## monoclinic HfO₂, Mg_{Hf}–Ta_{Hf} center, charge -2, spin 1/2, about C1 symmetry, nucleus: O with 3 Hf at 2.11 to 2.26 Å and 1 Ta at 2.21 Å, 2.21 Å from the atom with the most spin
r2SCAN on HSE06 geometries results
remark: the sign means little, as η is near 1
e²qQ/h for ¹⁷O: 0.98 MHz